Simulation summary

Crystal; Symmetry; System; Theory; Remark; Result; measured
zinc gallium selenide ZnGa2Se4; P-42c, no. 112; -; HSE; -; computed band gap 2.28 eV; ZnGa2Se4 (phase not stated): band gap 2.2 eV (298 K, approximate value)
BaNi2Fe2N4; P-1; -; r²SCAN; -; magnetic moment 0.30 μB per atom; -
Rh-Bi compound RhBi4; Ia-3d, no. 230; -; r2SCAN+DMFT at 600 K with a fixed double counting; -; magnetic-ion character at the poorer band edge in DMFT, set to 0 if gapless or if a wide band determines the gap 0.00 %; -
monoclinic SrC2; -; -; r²SCAN; -; B_0 48 GPa; -
strontium chromium silicide SrCrSi; P4/nmm, no. 129; -; r²SCAN; -; "density ρ 4.00 g/cm³; cohesive energy 3.60 eV atom⁻¹; density of states at the Fermi level 0.516 per eV per atom"; -
BiGeSe4; P2_12_12, no. 18; -; r2SCAN+rVV10; -; magnetic moment 0.00 μB per atom; -
rhodium niobium oxide RhNbO4; P-42_1m, no. 113; -; r²SCAN; -; magnetic moment 0.00 μB per atom; -
thallium titanium telluride TlTiTe2; P-3m1, no. 164; double counting: fixed, kelvin: 600; PBEsol+DMFT at 600 K with a fixed double counting, paramagnetic; -; "band gap of the paramagnetic state from DMFT 0.0 eV; effective mass enhancement from dynamical mean-field theory 1.50; DMFT Sommerfeld coefficient per mole of formula units 12.0 mJ/(mol K²); DMFT long-time local moment along one axis in the paramagnetic state, maximum over sites 0.50 Bohr magnetons; largest instantaneous local magnetic moment along one axis from DMFT 1.65 Bohr magnetons"; -
gallium carbide Ga5C; C2, no. 5; -; r²SCAN; -; "density ρ 5.68 g/cm³; formation energy with respect to competing phases 29 meV/atom; cohesive energy 3.61 eV atom⁻¹; density of states at the Fermi level 0.13 per eV per atom"; -
ruthenium oxide Ru4O9; C2/c, no. 15; (310) face; r²SCAN; -; surface energy γ 1.32 J m-2; -
Si2CNF; P3m1; -; r²SCAN; -; enthalpy of formation -1.29 eV atom⁻¹; -
beryllium indium oxide BeIn2O4; I4/mmm, no. 139; spin polarisation off; r²SCAN; -; enthalpy of formation -1.72 eV atom⁻¹; -
Te2S5; C2, no. 5; -; r2SCAN+rVV10; -; "density ρ 3.58 g/cm³; formation energy with respect to competing phases 31 meV/atom; cohesive energy 2.88 eV atom⁻¹"; -
LiGeTe2; R-3m; -; r2SCAN+rVV10; -; magnetic moment 0.00 μB per atom; -
Nb-W-Mn compound NbWMn6; Cmme, no. 67; -; r²SCAN; -; enthalpy of formation 0.03 eV atom⁻¹; -
Tl5Te2I; I4/mcm; -; r2SCAN+rVV10; -; "modulus of rigidity 13 GPa; elastic modulus (E) 32 GPa"; -
lead zirconium oxide Pb2ZrO5; P2_1/c, no. 14; -; r2SCAN+rVV10; -; computed smallest direct gap 1.39 eV; -
platinum gold iridium oxide Pt2Au2IrO5; Pmn2_1, no. 31; -; r²SCAN; the magnetic order is undecided; magnetic moment 0.02 μB per atom; -
1T-NiTe2; -; -; r2SCAN+rVV10; -; enthalpy of formation -0.24 eV atom⁻¹; formation enthalpy -21 kcal/mol (298 K)
Sc-Pt-Zn compound ScPtZn2; Fm-3m, no. 225; (110) face; r²SCAN; -; surface energy γ 1.52 J m-2; -
palladium selenide Pd5Se8; F-43m, no. 216; -; r2SCAN+DMFT at 600 K with a fixed double counting, paramagnetic; -; "band gap of the paramagnetic state from DMFT 0.0 eV; effective mass enhancement from dynamical mean-field theory 1.04; DMFT Sommerfeld coefficient per mole of formula units 9.4 mJ/(mol K²); largest instantaneous local magnetic moment along one axis from DMFT 0.99 Bohr magnetons; DMFT long-time local moment along one axis in the paramagnetic state, maximum over sites 0.04 Bohr magnetons"; -
GeV2O4; Fd-3m, no. 227; -; r2SCAN+U; -; volume 10.7 A^3/atom; -
gallium titanium oxide Ga5TiO4; P2_1/c, no. 14; -; r²SCAN; -; enthalpy of formation -1.64 eV atom⁻¹; -
B3P3N8; P-1; no spin; HSE; -; enthalpy of formation -0.71 eV atom⁻¹; -